DFT results

DFT-PBEsol gives the bcc-Mo Σ19 (116)[11̄0] symmetric tilt grain boundary containing Mg (1.63 solutes per nm² of boundary) (remark: the same calculation in r2SCAN missed its lab check) an impurity segregation energy at its preferred segregation site, relative to its preferred site in bulk molybdenum (negative if bound) of -0.96 eV.